DFT results

HSE run on hexagonal boron nitride, V(B), at the measured lattice, charge -1, spin 1, about D3h symmetry, nucleus: N with 2 B at 1.40 Å, with the most spin, mean of 3 alike finished: net p-electron spin within the atom's projector augmented-wave sphere = 0.417 electrons